DFT results

Compound & Case & Method & Remark & Result \\
\hline
the reaction OH* → H* + O* on Rh(111) precovered with 9.9 O per nm² & 1.01 nm² cell & rev-vdW-DF2 & the layer rearranges into a higher form than its reference, and a lower one may exist; the search may have missed a lower arrangement of the layer & oxygen-hydrogen distance in the activated complex (bond being broken) 1.41 Å; imaginary frequency of the transition state (magnitude, rigid slab) 1270 1/cm; net charge on the adsorbate at the saddle point (Bader partitioning) -0.50 e; zero-point energy correction to the forward activation energy -0.19 eV \\
the reaction COOH* → CO2* + H* on Mo(110) precovered with 10.7 O per nm² & 1.12 nm² cell & rev-vdW-DF2 & the layer has a lower arrangement that the search missed; the barrier may be far too high, as the path may not begin at the reactant's lowest pose; the layer rearranges into a higher form than its reference, and a lower one may exist & oxygen-hydrogen distance in the activated complex (bond being broken) 1.32 Å; imaginary frequency of the transition state (magnitude, rigid slab) 1492 1/cm; net charge on the adsorbate at the saddle point (Bader partitioning) -1.16 e; zero-point energy correction to the forward activation energy -0.20 eV \\
CH3OH* + F* → CH3O* + HF* step on the (111) surface of Ir & - & rev-vdW-DF2 & - & oxygen-hydrogen distance in the activated complex (bond being broken) 2.38 Å; length of the forming H-F bond in the transition state 0.94 Å; imaginary frequency of the transition state (magnitude, rigid slab) 225 1/cm; net charge on the adsorbate at the saddle point (Bader partitioning) -0.42 e; zero-point energy correction to the forward activation energy -0.10 eV \\
the reaction H2O* + O* → 2 OH* on Si-terminated hexagonal MoSi2(10-11) & - & rev-vdW-DF2 & - & oxygen-hydrogen distance in the activated complex (bond being broken) 1.19 Å; length of the forming H-O bond in the transition state 1.28 Å; imaginary frequency of the transition state (magnitude, rigid slab) 804 1/cm; net charge on the adsorbate at the saddle point (Bader partitioning) -1.53 e; zero-point energy correction to the forward activation energy -0.10 eV \\
the reaction CFCOH* → CFCO* + H* on Cu(111) & - & rev-vdW-DF2 & - & oxygen-hydrogen distance in the activated complex (bond being broken) 1.45 Å; imaginary frequency of the transition state (magnitude, rigid slab) 1484 1/cm; net charge on the adsorbate at the saddle point (Bader partitioning) -0.84 e; zero-point energy correction to the forward activation energy -0.23 eV \\
WO(OH)Cl2* → WO2Cl2* + H* on W(110) & - & rev-vdW-DF2 & - & oxygen-hydrogen distance in the activated complex (bond being broken) 1.23 Å; imaginary frequency of the transition state (magnitude, rigid slab) 1369 1/cm; net charge on the adsorbate at the saddle point (Bader partitioning) -1.57 e; zero-point energy correction to the forward activation energy -0.16 eV \\
hfac* + CH3OH* → Hhfac* + CH3O* on Ru(0001) & Hhfac: hexafluoroacetylacetone (enol), hfac: hexafluoroacetylacetonate & rev-vdW-DF2 & - & oxygen-hydrogen distance in the activated complex (bond being broken) 1.40 Å; length of the forming O-H bond in the transition state 1.11 Å; imaginary frequency of the transition state (magnitude, rigid slab) 547 1/cm; net charge on the adsorbate at the saddle point (Bader partitioning) -1.52 e; zero-point energy correction to the forward activation energy -0.10 eV \\